Calculated properties

Re cluster with 2 atoms on Pt(111), lowest-energy isomer identified, without surface reaction; r²SCAN+rVV10 (remark: this method missed its lab check; the program warned about an electronic state); binding energy per atom against isolated adatoms (positive if bound): 0.50 eV; energy to detach one atom as an isolated adatom: 0.99 eV; energy per atom relative to the bulk metal: 2.25 eV; binding energy per atom against free atoms (positive if bound): 5.71 eV
AuAl2 (space group Fm-3m), dissolved Mg, rich limits set by the pure elements or spontaneous vacancies, ignoring other compounds; optB86b-vdW on r²SCAN geometries (remark: the same calculation in r2SCAN missed its lab check); equilibrium activation energy of diffusion by Al vacancies, from its most stable site (Au-rich): 1.98 eV; equilibrium activation energy of diffusion by Al vacancies, from its most stable site (Al-rich): 2.64 eV
indium zinc oxide (amorphous, 2 In per 1 Zn), O atom (bonded to 2 In and 2 Zn; 3.45 Å from the defect) at an O vacancy holding one H (charge +1; as H on metal; the missing O was bonded to 2 In and 1 Zn; nearest metals Zn at 1.8 Å, In at 2.1 Å, In at 2.6 Å, In at 3.7 Å and Zn at 3.8 Å); LAK on r²SCAN geometries (remark: such values missed their lab check; a learned potential made the glass; includes a lasting rearrangement of the glass; the sign means little, as η is near 1); quadrupole coupling C_Q of ¹⁷O: -2.43 MHz
gas-phase dissociative ionization e⁻ + In(OH)(Me-amd)2 → In(OH)(Me-amd)⁺ + Me-amd + 2 e⁻, Me-amd: N,N'-dimethylacetamidinato; r²SCAN-D4//ωB97X-D3(BJ) (remark: not checked against measurements); thermochemical threshold energy at 0 K: 9.26 eV
elementary step Ir(CH2CHCH2)3* → Ir(CH2CHCH2)2(CH2CCH2)* + H* on NH-covered Ir(111) with 3.7 preadsorbed NH per nm², in-plane cell area 1.61 nm²; harmonic transition-state theory on r²SCAN+rVV10//rev-vdW-DF2 (remark: the same calculation in rev-vdW-DF2 missed its lab check on clean surfaces' barriers; counts from the reactant's rearranged layer; the top may be too high, as its layer is in a higher form than the reactant's; the search may have missed a lower arrangement of the layer; the barrier may be too low, as DFT didn't follow the whole path; any barrier to entering the layer is left out; may be too fast, as any rise to the separated fragments isn't counted); log10 of the reaction probability per collision from the gas (300 °C, if the layer doesn't block it): 0.0
the reaction Ru(acac)2(CO)2* → Ru(CH3C(O)CHC(CH2)O)(acac)(CO)2* + H* on Al/Ru-terminated RuAl(110), acac: acetylacetonate; rev-vdW-DF2; C-H distance in the transition state (breaking bond): 1.45 Å; magnitude of the transition state's imaginary frequency (rigid slab): 781 cm-1; net Bader charge on the adsorbate in the transition state: -2.22 e; zero-point correction to the forward barrier: -0.09 eV
loss of one O atom from adsorbed MoOF4 to the Mo(110) surface, leaving MoF4* and O*, at a hydrogen precoverage of 10.7 atoms per nm², in-plane cell area 1.12 nm²; harmonic transition-state theory on optB88-vdW//rev-vdW-DF2 (remark: the same calculation in rev-vdW-DF2 missed its lab check on clean surfaces' barriers; may be too fast, as any rise to the separated fragments isn't counted); log10 of the forward rate constant in s⁻¹ (200 °C): 10.6; log10 of the forward rate constant in s⁻¹ (300 °C): 11.0; log10 of the forward rate constant in s⁻¹ (400 °C): 11.3; log10 of the reaction probability per collision from the gas (300 °C, if the layer doesn't block it): 0.0
the reaction RhCl(CO)2* → Rh(CO)2* + Cl* on Rh(111) precovered with 15.9 Zn per nm², 1.01 nm² cell; harmonic transition-state theory on rev-vdW-DF2 (remark: this method missed its lab check on clean surfaces' barriers; may be too fast, as any rise to the separated fragments isn't counted); log10 of the reaction probability per collision from the gas (300 °C): 0.0